1. wurtzite gallium nitride (P6$_{3}$mc, hexagonal), point defect Na$_{\mathrm{Ga}}$, charge -1, Cs but nearly C3v symmetry, local vibrational mode: the highest of 8, mostly of atoms other than the defect's Na: DFT (r2SCAN) (remark: a nearby empty level may soften the modes too much; may lie within the host's longitudinal optical band) harmonic wavenumber 765 cm-1
2. HCOOH* → HCO* + OH* on CH$_{3}$-precovered Ru(0001) (5.9 CH$_{3}$/nm²), surface cell area 1.02 nm²: r2SCAN+rVV10//rev-vdW-DF2 (remark: the same calculation in rev-vdW-DF2 missed its lab check on clean surfaces' barriers) activation barrier from the adsorbed reactant 0.28 eV, energy of the transition state less that on the clean surface, both relative to the gas 0.26 eV
3. amorphous 3:1:1 indium-gallium-zinc oxide, O atom (bonded to 4 In; 3.64 Å from the defect) at an O vacancy (charge +2; the missing O was bonded to 2 In and 2 Zn; nearest metals In at 2.0 Å, In at 2.2 Å, Zn at 2.6 Å, Zn at 2.9 Å and Zn at 3.1 Å): LAK on r2SCAN geometries (remark: such values missed their lab check; a learned potential made the glass; includes a lasting rearrangement of the glass) quadrupole coupling C_Q of ¹⁷O -2.65 MHz
4. reactant complex of the gas-phase protolysis Si(CH3)3(N(CH3)2) + CH3CH2OH → Si(CH3)3(OCH2CH3) + HN(CH3)2, calculated as a singlet: ωB97X-D3(BJ) H-N distance (bond that the reaction forms) 1.92 Å, H-N Mayer bond order (bond that the reaction forms) 0.05